compound; space group; functional; remark; average distance from the Fe site to its 6 nearest neighbors [Å]
FeGe3Se2Te2; Cm; PBEsol; not the ground state; 2.684